DFT results

CrPd₅P (space group P4/mmm, #123) by DFT-PBEsol -> formation energy per atom -0.33 eV atom⁻¹
ordered LaAgZn₀.₅Cd₀.₅ (space group P-3m1, #164) by DFT-HSE06 (remark: doubtful: it includes the strain energy of another functional's geometry) -> formation energy per atom -0.34 eV atom⁻¹